DFT results

Compound  Space group  System  Method  Calculated largest energy gap near the Fermi level [eV]  Calculated HOMO-LUMO gap [eV]
Y4HfZrO10  P-1  -  HISS  6.920  6.920
Al1 P1 Si1  P3m1, trigonal  Ga_Al defect (next to 3 P and 1 Si), 1 out of 18  HSE06 hybrid DFT  1.795  1.795